Computed values

Task: estimate the r2SCAN+rVV10 result for Lu₂PtC [Cmcm, no. 63].
Answer: calculated band gap 0.0 eV

Q: What does r2SCAN+D4 give for IrTe2 [P-3m1]?
A: The net transport spin polarization along the majority-spin direction is 0.00 %, the RMS Fermi velocity v_F,rms is 6.38 10⁵ m/s, the intraband plasma frequency for a-axis polarisation is 5.43 eV, the plasma frequency along the b axis is 5.43 eV, the plasma frequency for light polarized along c is 3.94 eV and the smallest unscreened plasma frequency for any polarisation direction is 3.94 eV.

Q: What does r2SCAN+rVV10 give for CuAu3Ga2Al2Te8 [P-4]?
A: The magnetic moment per atom is 0.0 μB/atom.

Task: estimate the DD-RSH-CAM with spin-orbit coupling result for TlNbO₂F₂ [Pc, no. 7].
Answer: calculated band gap 5.1 eV

Task: estimate the DD-r2SCANH with spin-orbit coupling result for YF₃ [P3̄c1, no. 165].
Answer: calculated band gap 12.8 eV

Task: estimate the r2SCAN result for Ca₂PO₃N [Pnma, no. 62].
Answer: B_0 100 GPa

Q: What does r2SCAN+U give for Na4MgFe3(PO4)4 [P-1]?
A: The volume is 11 Å3/atom.

Task: estimate the r2SCAN result for the (101) LaZn₁₀Al surface [I4₁/amd, no. 141].
Answer: surface energy per unit area 1.1 J m⁻²